| Crystal | Space group | Method | Result |
|---|---|---|---|
| CuSb2Xe2F16 | P21/c | r2SCAN+rVV10 | energy of formation -1.9 eV/atom |
| La3Ag2In | P-3m1 | DFT-r2SCAN | energy of formation -0.4 eV/atom |
| ZnIn6Ga | Amm2, #38 | DFT-r2SCAN | absorption of a small sphere in water (400 to 700 nm) 3.5 μm²/μm³; absorption of a small sphere in water (700 to 1350 nm) 0.95 μm²/μm³ |
| Li2Ba3TaO6 | P-3m1 | DFT-r2SCAN | mean Bader charge (Li) 0.87 e; mean Bader charge (Ba) 1.35 e; mean Bader charge (Ta) 2.94 e; mean Bader charge (O) -1.45 e |
| SrRhPdAl5 | Imm2, #44 | DFT-r2SCAN | nearest neighbours (Rh–Al) 2.34 Å; nearest neighbours (Pd–Al) 2.38 Å; nearest neighbours (Sr–Pd) 3.33 Å |
| BaSr15 | P4/mmm | DFT-r2SCAN | electrons per atom (filled shells, Ba 5p) 6.0; band centre from the Fermi level (filled shells, Ba 5p) -14.76 eV |
| Hf5NbSi4 | P4/m, #83 | DFT-r2SCAN | elastic constant (C11) 329 GPa; elastic constant (C12) 71.9 GPa; elastic constant (C13) 101 GPa; elastic constant (C33) 231 GPa; elastic constant (C44) 129 GPa; elastic constant (C66) 102 GPa |
| YPd2In | P63/mmc | DFT-r2SCAN | states at the Fermi level per eV per atom of its element (Y 4d) 0.71; states at the Fermi level per eV per atom of its element (Pd 4d) 0.18; states at the Fermi level per eV per atom of its element (In 5s) 0.047; states at the Fermi level per eV per atom of its element (In 5p) 0.85 |
| Sc2CI2 | P-3m1, #164 | r2SCAN+rVV10 | hole mass (in the ab plane) 0.35 m_e; hole mass (along c) 2.9 m_e |
| C2H4N2O2 | P2_1/c, #14 | r2SCAN+rVV10 | mean Bader charge (C) 0.53 e; mean Bader charge (H) 0.31 e; mean Bader charge (O) -0.58 e; mean Bader charge (N) -0.58 e |
| Mg4Ag2Zn2Ga | P-1, #2 | DFT-r2SCAN | states at the Fermi level per eV per atom of its element (Ag 4d) 0.028; states at the Fermi level per eV per atom of its element (Zn 3d) 0.005; states at the Fermi level per eV per atom of its element (Ga 4s) 0.066; states at the Fermi level per eV per atom of its element (Ga 4p) 0.36 |
| BaNi2Sb2 | P2_1/m, #11 | DFT-r2SCAN | mean Bader basin volume (Ba) 24.7 Å³; mean Bader basin volume (Ni) 16.2 Å³; mean Bader basin volume (Sb) 26.4 Å³ |